First-principles data

crystal, space group, system, functional, result
Cu₂RuS₃, Pca2₁, -, r²SCAN+rVV10, mass density 6.14 g/cm3; E_compound − E_competing phases 59 meV per atom; cohesive energy 4.45 eV per atom
NaTaWN₄, Pnma, -, r2SCAN meta-GGA, mass density 8.19 g/cm3; E_compound − E_competing phases -12 meV per atom; cohesive energy 6.02 eV per atom
HgBeO₂, Cccm, -, r²SCAN+rVV10, mass density 6.19 g/cm3; E_compound − E_competing phases 221 meV per atom; cohesive energy 4.10 eV per atom
Ag₃InI₄, Cm, no spin, r²SCAN+rVV10, mass density 5.32 g/cm3; cohesive energy 2.52 eV per atom
CoWO₃(SeO₄), P2₁, -, r²SCAN+U+rVV10, mass density 5.60 g/cm3; E_compound − E_competing phases 48 meV per atom
Fe9O14, P-1, -, r²SCAN+U, mass density 5.15 g/cm3; E_compound − E_competing phases 42 meV per atom
CaMgMo₂N₄, P-3m1, -, r2SCAN meta-GGA, mass density 6.22 g/cm3; E_compound − E_competing phases 13 meV per atom; cohesive energy 5.34 eV per atom
AlSn₃Sb₃, P-3m1, -, r²SCAN+rVV10, mass density 5.39 g/cm3; E_compound − E_competing phases 111 meV per atom; cohesive energy 3.18 eV per atom; electronic DOS g(EF) 0.22 per eV per atom